First-principles data

compound & theory & remark & result \\
\hline
interstitial Se inside the layer in free-standing monolayer 2H-WSe2 & HSE06 & - & ground-state charge for electron chemical potential at midgap 0.00 e; most positive thermodynamically stable charge 1 e; most negative thermodynamically stable charge -1 e \\
substitutional Mn–S vacancy complex, with Mn at the W site, in freestanding monolayer 2H-WS$_{2}$ & HSE06 & - & ground-state charge for electron chemical potential at midgap 0.00 e; most positive thermodynamically stable charge 1 e; most negative thermodynamically stable charge -1 e \\
Cr adsorbed on free-standing single-layer 2H-MoS$_{2}$ & r2SCAN+rVV10 & - & ground-state charge for electron chemical potential at midgap 1 e \\
Mo-substitutional Hf in freestanding ML 2H-MoTe$_{2}$ & HSE06 & a charge is only barely stable & ground-state charge for electron chemical potential at midgap -1 e; most positive thermodynamically stable charge 1 e; most negative thermodynamically stable charge -2 e \\
freestanding monolayer 2H-MoSe$_{2}$ with O$_{2}$ at the Se site & dielectric-dependent range-separated hybrid r2SCAN & a charge is only barely stable & ground-state charge for electron chemical potential at midgap 0.00 e; most positive thermodynamically stable charge 1 e; most negative thermodynamically stable charge -1 e \\
1T-HfS$_{2}$ (monolayer, free-standing), defect: Pd adatom & rev-vdW-DF2 & - & ground-state charge for electron chemical potential at midgap 0.00 e \\
1T-SnS$_{2}$ (monolayer, free-standing), defect: Pt adatom & r2SCAN+rVV10 & - & ground-state charge for electron chemical potential at midgap 0.00 e \\
vacancy of S beside a vacancy of S across the layer in free-standing monolayer SnS (puckered) & HSE06 & a further charge may be stable & ground-state charge for electron chemical potential at midgap 0.00 e; most positive thermodynamically stable charge 2 e; most negative thermodynamically stable charge -2 e \\
zinc atom replacing indium in a free-standing InSe monolayer & r2SCAN+rVV10 & - & ground-state charge for electron chemical potential at midgap -1 e \\
O on N's site beside a vacancy of N in free-standing monolayer h-BN & dielectric-dependent range-separated hybrid r2SCAN & - & ground-state charge for electron chemical potential at midgap 0.00 e; most positive thermodynamically stable charge 2 e; most negative thermodynamically stable charge -1 e \\
OH on Se's site in free-standing monolayer PdSe2 (pentagonal) & HSE06 & - & ground-state charge for electron chemical potential at midgap 0.00 e; most positive thermodynamically stable charge 1 e; most negative thermodynamically stable charge -1 e \\
a vacancy on an outer site of S in free-standing monolayer TiS3 & r2SCAN+rVV10 & - & ground-state charge for electron chemical potential at midgap 0.00 e \\